Computed values

Formula  Symmetry  System  Theory  Remark  Result
Mg₅CdO₆  C2/m, no. 12  -  MS2  doubtful  hole mass (harmonic mean over directions) 2.886 m_e
GaAlN2  P3m1  +0.8% biaxial strain in the (0001) plane  GLLB-SC  -  hole mass (harmonic mean over directions) 0.839 m_e
Ga₃AlO₆  Cm, no. 8  biaxially strained by -1% in the (001) plane  GGA-PBEsol  -  hole mass (harmonic mean over directions) 2.886 m_e; energy relative to the unstrained cell 2.309 meV/atom; mean in-plane stress, positive in tension -3.253 GPa
Hg₂Mg₃S₄Se  R3m, no. 160  biaxially strained by +2% in the (0001) plane  PW91  -  hole mass (harmonic mean over directions) 0.246 m_e; energy relative to the unstrained cell 5.559 meV/atom; mean in-plane stress, positive in tension 1.703 GPa
In₂Al₃As₅  R3m, no. 160  biaxially strained by -4.5% in the (0001) plane, cell otherwise fixed  GGA-PBEsol  -  hole mass (harmonic mean over directions) 0.182 m_e; energy relative to the unstrained cell 55.24 meV/atom; mean in-plane stress, positive in tension -8.639 GPa
GeSi₄C₅  I4̄, no. 82  same cell size and shape as SnSi₄C₅  AM05  -  hole mass (harmonic mean over directions) 0.452 m_e
HfTi₃O₈  Cm, no. 8  biaxially strained by +1% in the (100) plane  GFN1-xTB (tight binding)  doubtful  hole mass (harmonic mean over directions) 4.574 m_e
SnCdO2  Cm  on the lattice of SnZnO2  PBE+D3(BJ)  -  hole mass (harmonic mean over directions) 0.359 m_e
Li₂TaNbO₆  C2, no. 5  uniaxial strain ε = +2% along [010]  GGA-PBE  -  hole mass (harmonic mean over directions) 1.487 m_e
AgBiNH  R3m, no. 160  -  rev-vdW-DF2  -  hole mass (harmonic mean over directions) 0.612 m_e
InGaS₂  P6₃mc, no. 186  -  r2SCAN+rVV10  -  hole mass (harmonic mean over directions) 0.356 m_e
InGa₇Se₈  P3m1, no. 156  applied [11̄00]–[0001] shear of +1.2%  r2SCAN+D3(BJ)  -  hole mass (harmonic mean over directions) 0.316 m_e; energy relative to the unstrained cell 0.114 meV/atom; shear stress 0.119 GPa